Computed values

Compound & Symmetry & Method & Remark & Energy of mixing from Na2CO3 and Li2CO3 in the C2/m structure [meV/atom] \\
\hline
NaLiCO3 & No. 12 & DFT (r2SCAN) & doubtful: the cell and its end members may not have kept one structure & 56.58 \\